Si0.5Ge0.5(100)-(2×1) with one H per dimer atom and 6.5 Cl per nm² substituted for H, recoil ejection of GeCl from the surface, E_kick = 7.012 eV away from the surface along its normal, on GeCl as a whole, single run, 2 Ge-Ge and 1 Ge-Si anchoring bonds, Ge 2.05 Å below the topmost atom, 1.22 nm² cell, 0 K
functional: r2SCAN molecular dynamics
GeCl kinetic energy perpendicular to the surface at 15.48 fs: 6.16 eV
GeCl kinetic energy perpendicular to the surface at 31.79 fs: 4.41 eV
GeCl kinetic energy perpendicular to the surface at 50.4 fs: 2.99 eV
GeCl kinetic energy perpendicular to the surface at 76.49 fs: 2.15 eV
GeCl kinetic energy perpendicular to the surface at 100.34 fs: 1.70 eV
GeCl kinetic energy perpendicular to the surface at 132.13 fs: 1.21 eV